Calculated properties

Cs<sub>2</sub>KMg<sub>2</sub>Te<sub>4</sub>Tl (space group No. 8) by GGA-PBEsol => Debye temperature derived from elastic moduli 112.5 K
Au<sub>5</sub>Ta (space group No. 38) by GGA-PBEsol => Debye temperature derived from elastic moduli 194.9 K
Mo<sub>2</sub>Ru<sub>5</sub>W (space group No. 42) by GGA-PBEsol => Debye temperature derived from elastic moduli 476.5 K
LaP<sub>6</sub>Y<sub>5</sub> (space group No. 12) by PET-MAD-S 1.6 (machine-learned potential) => Debye temperature derived from elastic moduli 404.1 K
GaHRbSb (space group No. 156) by GGA-PBEsol => Debye temperature derived from elastic moduli 219.6 K
MnTa<sub>2</sub>W (space group No. 51) by GGA-PBEsol => Debye temperature derived from elastic moduli 347.5 K
LuO<sub>8</sub>Sb<sub>2</sub>Y (space group No. 5) by r²SCAN => Debye temperature derived from elastic moduli 491.6 K
Fe<sub>2</sub>La<sub>2</sub>NP<sub>2</sub> (space group No. 12) by GGA-PBEsol => Debye temperature derived from elastic moduli 428.8 K
Mg<sub>3</sub>O<sub>2</sub>S<sub>3</sub>SeTe<sub>2</sub>Zn<sub>5</sub> (space group No. 25) by MACE-MPA-0 (machine-learned potential) => Debye temperature derived from elastic moduli 249.1 K
BeS<sub>2</sub>Se<sub>2</sub>Zn<sub>3</sub> (space group No. 35) by HSE06 => Debye temperature derived from elastic moduli 353.6 K
HfIn<sub>2</sub>O<sub>7</sub>Si (space group No. 8) by GGA-PBEsol => Debye temperature derived from elastic moduli 372.6 K
AlAs<sub>2</sub>B<sub>2</sub>Sb (space group No. 8) by GGA-PBEsol => Debye temperature derived from elastic moduli 411.4 K
Ag<sub>2</sub>AlCu (space group No. 99) by GGA-PBEsol => Debye temperature derived from elastic moduli 284.4 K
B<sub>2</sub>Ga<sub>2</sub>Mo<sub>3</sub> (space group No. 71) by SevenNet-0 (machine-learned potential) => Debye temperature derived from elastic moduli 369.8 K
Ag<sub>2</sub>SrZn (space group No. 166) by GGA-PBEsol => Debye temperature derived from elastic moduli 207.9 K
CoNb<sub>3</sub>Sb (space group No. 11) by PET-OMat-S (machine-learned potential) => Debye temperature derived from elastic moduli 324.9 K
As<sub>2</sub>Ga<sub>2</sub>InSb (space group No. 8) by PET-OMat-S (machine-learned potential) => Debye temperature derived from elastic moduli 258.7 K
Cu<sub>2</sub>InSb (space group No. 26) by MACE-MPA-0 (machine-learned potential) => Debye temperature derived from elastic moduli 175.2 K
CaSc<sub>2</sub>Zn<sub>9</sub> (space group No. 12) by GGA-PBEsol => Debye temperature derived from elastic moduli 370.1 K
Sr2NbSbO7 (space group Cm) by SevenNet-l3i5 (machine-learned potential) => Debye temperature derived from elastic moduli 460.5 K
GeSi<sub>2</sub>Ta<sub>3</sub>Ti<sub>3</sub> (space group No. 189) by HSE06 => Debye temperature derived from elastic moduli 426.4 K
GaInLiNaS<sub>4</sub> (space group No. 82) by GGA-PBEsol => Debye temperature derived from elastic moduli 241.7 K
wolframite-type ferric vanadate by GGA-PBEsol (remark: not the ground state) => Debye temperature derived from elastic moduli 545.2 K
aluminum niobate (space group No. 109) by GGA-PBEsol => Debye temperature derived from elastic moduli 717.5 K
HfIr<sub>2</sub>W<sub>2</sub>Zr (space group No. 44) by MACE-MPA-0 (machine-learned potential) => Debye temperature derived from elastic moduli 316.9 K
F<sub>6</sub>HgKLiRb (space group No. 216) by SevenNet-0 (machine-learned potential) => Debye temperature derived from elastic moduli 227.8 K
C<sub>3</sub>O<sub>2</sub>Zr<sub>6</sub> (space group No. 12) by GGA-PBEsol => Debye temperature derived from elastic moduli 576.3 K
SrCO3 (space group Ama2) by GGA-PBEsol => Debye temperature derived from elastic moduli 314.4 K
AgAu<sub>2</sub>Pd<sub>6</sub> (space group No. 12) by GGA-PBEsol => Debye temperature derived from elastic moduli 257.0 K
Zr3Co2Ga4 (space group C2/m) by GGA-PBEsol => Debye temperature derived from elastic moduli 399.6 K
BaPtBi3 (space group Pmn21) by GGA-PBEsol => Debye temperature derived from elastic moduli 128.0 K
AgPd<sub>5</sub> (space group No. 12) by r²SCAN => Debye temperature derived from elastic moduli 253.1 K